Computed values

1. amorphous Si3N4 with 4.3 NH2 and 4.3 NH per nm², SiH3(NSi2H6) adsorbed, 1.16 nm² cell: HSE06-D3(BJ)//r2SCAN+rVV10 (remark: not checked against measurements; one patch of a glass that a learned potential made; the slab has a lower form) molecular adsorption energy (negative if bound) -0.91 eV
2. the reaction CH3C(CH3)OH* → CH3C(CH3)O* + H* on Cu(111): r2SCAN+rVV10//rev-vdW-DF2 (remark: not checked against measurements) reaction energy (each species adsorbed separately) -0.59 eV
3. previously adsorbate-free (110) face of InP loaded with 4.1 HCl per square nanometer, 1.47 nm² cell: r2SCAN+rVV10 (remark: this method missed its lab check on level shifts) shift of the vacuum level from the unmodified surface (against the potential deep in the slab) 1.18 eV
4. surface reaction MoF2(ads) + H(ads) → MoF(ads) + HF(ads) on Mo(111): harmonic transition-state theory on r2SCAN+rVV10//rev-vdW-DF2 (remark: the same calculation in rev-vdW-DF2 missed its lab check on barriers) log10 of the forward rate constant in s⁻¹ (200 °C, per site at unit coverages) -6.4, log10 of the forward rate constant in s⁻¹ (300 °C, per site at unit coverages) -2.9, log10 of the forward rate constant in s⁻¹ (400 °C, per site at unit coverages) -0.5, log10 of the backward rate constant in s⁻¹ (300 °C, per site at unit coverages) 12.6
5. cubic titanium carbide (TiC) (No. 225), vacancy-mediated migration of Mn, on C's site, paired with a vacancy of C: RPBE on r2SCAN geometries (remark: not checked against measurements; a lower path may be missing; activation energies built on it missed their lab check) migration barrier (in all three dimensions) 1.31 eV, top of the highest hop in which the guest moves (above the lowest guest-vacancy pair) 0.76 eV
6. 3C-SiC (No. 216), Sb_Si defect, charge +1, no free-carrier scattering, 1e20 defects/cm³: PBEsol (partly with r2SCAN force constants) + T-matrix and Boltzmann transport (remark: the same calculation in r2SCAN missed its lab check on dopants that give free carriers; the defect's scattering is probably a little low; may not be converged in the phonon mesh; from a small supercell, whose images affect the defect strongly) reduction of the lattice thermal conductivity at 300 K 60 %, added thermal resistivity at 300 K 3.1 m K/kW
7. RhCl(CO) + SiH2Cl2 → RhH(SiHCl2)Cl(CO) (gas phase, oxidative addition): ωB97M-V//ωB97X-D3(BJ) (remark: this method missed its lab check on transition metals' reaction enthalpies) reaction enthalpy at 298 K -170.7 kJ/mol, Gibbs energy of reaction at 100 °C and 1 bar -110.5 kJ/mol, Gibbs energy of reaction at 200 °C and 1 bar -94.0 kJ/mol, Gibbs energy of reaction at 300 °C and 1 bar -77.6 kJ/mol, Gibbs energy of reaction at 400 °C and 1 bar -61.2 kJ/mol
8. bare Co(0001), (cyclopentadienyl)trimethoxohafnium adsorbed, 0.84 nm² cell, gas at 10 Pa: transition-state theory on rev-vdW-DF2//r2SCAN+rVV10 (remark: this method missed its lab check on desorption; crowded by its periodic images) log10 of the equilibrium fractional coverage by the intact molecule, ignoring reactions (250 °C) -3.2
9. Li + Cl system (two neutral atoms in free space), lowest electronic state found, relative to the separate atoms: scalar-relativistic PBE0 (remark: not checked against measurements) interaction energy (0.25 Å apart) 856.4 eV, interaction energy (0.3 Å apart) 597.6 eV, interaction energy (0.35 Å apart) 424.9 eV, interaction energy (0.4 Å apart) 306.4 eV, interaction energy (0.45 Å apart) 224.2 eV, interaction energy (0.5 Å apart) 166.7 eV
10. amorphous Al2O3 surface with OH at an areal density of 7.2 nm⁻², surface O atom (bonded to H and 2 Al; 2.4 Å below the surface's top heavy atom; one of 3 alike): r2SCAN ΔSCF on r2SCAN+rVV10 geometries (remark: one small patch, and a learned potential made the glass; the surface is metastable, as it has a lower form) core-level O 1s binding energy (from the vacuum level, calibrated to one measured line) 537.54 eV, core-level O 1s binding-energy shift (relative to the substrate's own line) 1.50 eV, initial-state part of the O 1s shift (relative to the substrate's own line) 0.94 eV, final-state (screening) part of the O 1s shift (relative to the substrate's own line) 0.56 eV
11. gas-phase dissociation Al(hfac)⁻ → Al⁻ + hfac, hfac: hexafluoroacetylacetonato: ωB97M-V//ωB97X-D3(BJ) (remark: not checked against measurements) dissociation energy at 0 K 7.24 eV
12. an α-In2Se3-type monolayer of In2Se3, at -1% biaxial strain, in a form with sixfold metals and the middle anion moved along a lattice vector, on the polar form's lattice: DFT (PBEsol) (remark: not checked against measurements) energy relative to the polar form -25.00 meV per 5-atom cell
13. Co substituting for Al at the (101)[010] symmetric tilt grain boundary in θ-CuAl2, 4.34 solute atoms per nm²: DFT (PBEsol) (remark: a lower structure of the clean boundary exists; the functionals differ on the solute's moment) magnetic moment of the Co solute 0.00 μB
14. wurtzite AlN co-doped with Zn (16.7% of cation sites) and Ti (16.7% of cation sites), stress-free, one quasi-random Al32Zn8Ti8N48 cell, uniform polarization reversal through the layered hexagonal structure: r2SCAN+rVV10 mean travel of the anions relative to the cations 1.173 Å, effective charge of an anion over its travel -2.99 e
15. SiO2 on (110) silicon, Si atom (bonded to 3 Si at 2.35 to 2.37 Å; 0.0 Å from the defect's centre; 0.6 Å into the Si from the interface) at a Si dangling bond (backed by three Si, a centre of the Pb family) (charge -1; 0.6 Å into the Si from the interface) in a stack: PBEsol ΔSCF on HSE06 geometries (remark: atoms' shifts narrowly missed their lab check; one small model of the interface; the frozen core made Si's shifts 12% too large in test molecules) core-level Si 2p binding-energy shift (relative to the same atom without the defect) -1.32 eV, initial-state part of the Si 2p shift (relative to the same atom without the defect) -1.07 eV, final-state (screening) part of the Si 2p shift (relative to the same atom without the defect) -0.25 eV
16. Ag(111) with 3.5 Br per nm² on its terrace, etch step *AgBr + *Br → AgBr2(g) (the Ag is an adatom, and takes Br from the terrace), 1.15 nm² cell: r2SCAN+rVV10 Ag-Br distance at the transition state (a bond that the reaction forms) 3.25 Å, Ag-Br distance at the transition state (a bond that the reaction breaks, shorter of two) 2.76 Å, Ag-Br distance at the transition state (a bond that the reaction breaks, longer of two) 3.04 Å, lower bound on the transition state's imaginary frequency 32 cm-1
17. amorphous Ga-Zn-O with Ga:Zn = 1:5, Ga atom (bonded to 4 O; to 5 O without the defect; 2.40 Å from the defect) at an O vacancy (charge +2; the missing O was bonded to 1 Ga and 3 Zn; nearest metals Zn at 2.1 Å, Zn at 2.2 Å, Zn at 2.3 Å, Ga at 2.4 Å and Zn at 3.5 Å): HSE06 on r2SCAN geometries (remark: such values missed their lab check; a learned potential made the glass; includes a lasting rearrangement of the glass; the sign means little, as η is near 1) quadrupole coupling C_Q of ⁷¹Ga 13.1 MHz
18. (101)-oriented α-cristobalite SiO2 with a single-silanol surface concentration of 4.9 × 10¹⁴ cm⁻², C atom (in C6H15HfN2; bonded to H, N, C and Hf) of the adsorbed product of the step O-Hf(NEtMe)3* → O-Hf(NEtMe)(NMeCHMe)* + HNEtMe (earlier: Hf(NEtMe)4 binds at O-H and loses NEtMe as HNEtMe), coverage 0.61 per nm²: HSE06 ΔSCF on r2SCAN+rVV10 geometries (remark: not checked against measurements; the product may have lower forms) core-level C 1s binding-energy shift (relative to C bonded to 2 H, N and C in gaseous Hf(NEtMe)4) -1.95 eV
19. rutile TiO2 supercell (16 formula units) containing 1 oxygen vacancy and 2 Al substituting for Ti, lowest arrangement found, (100) film at 0% biaxial strain, space group Cm, the ideal rutile cell's axes: DFT (PBEsol) (remark: not checked against measurements; functionals give different space groups; undoped rutile TiO2 comes out much too soft; includes local shifts around the defects) mean polar displacement of Ti along a 0.036 Å, mean polar displacement of Ti along b 0.036 Å, mean polar displacement of Ti along c 0.035 Å, ionic polarization from formal charges 10.4 μC/cm²
20. amorphous In-Zn-O with In:Zn = 1:3, O atom (bonded to 4 Zn; 3.87 Å from the defect) at interstitial H (charge +1; as a hydroxyl; nearest metals Zn at 2.5 Å, Zn at 2.5 Å, Zn at 2.5 Å, Zn at 2.6 Å and Zn at 2.7 Å): r2SCAN meta-GGA (remark: not checked against measurements; a learned potential made the glass; without the cell's charged background, about 0.2 eV higher per unit of positive charge; with the core hole its sign may differ) initial-state O 1s binding-energy shift (relative to its element's mean in the defect-free film) -0.27 eV, initial-state O 1s binding-energy shift (relative to the same atom without the defect) 0.03 eV
21. amorphous phase of InGaZnO4 (3 K/ps quench), O atom (bonded to 2 In and 1 Zn; 1.74 Å from the defect) at interstitial H (charge +1; as a hydroxyl; nearest metals Zn at 2.4 Å, Zn at 2.5 Å, In at 2.6 Å, Ga at 2.9 Å and In at 3.0 Å): LAK on r2SCAN geometries (remark: such values missed their lab check; a learned potential made the glass; includes a lasting rearrangement of the glass) quadrupole coupling C_Q of ¹⁷O 4.23 MHz
22. gaseous GaMe2(NEt2)⁺, doublet, cation of: (diethylamido)dimethylgallium: ωB97X-D3(BJ) Ga-C distance (center to ligand) 1.934 Å, Ga-N distance 2.020 Å, C-Ga-C angle 143 degrees, smallest C-Ga-N angle 107 degrees, largest C-Ga-N angle 110 degrees
23. C-substituted InP (F-43m, 3.12% C occupancy on the P site, 6.1×10²⁰ cm⁻³), periodic array of neutral dopants, at the undoped r2SCAN+rVV10 lattice, no spin-orbit coupling: LAK on r2SCAN geometries (remark: not checked against measurements) dopant scattering potential for holes (rms matrix element times cell volume, between states 0.53 Å⁻¹ apart and 0.23 eV from the band edge) 33 eV Å³
24. GaH2(CO) + H⁺ + 2e⁻ channel in the electron ionization of gas-phase GaH3(CO): CCSD(T)//ωB97X-D3(BJ) (remark: not checked against measurements) thermochemical threshold energy at 0 K 16.90 eV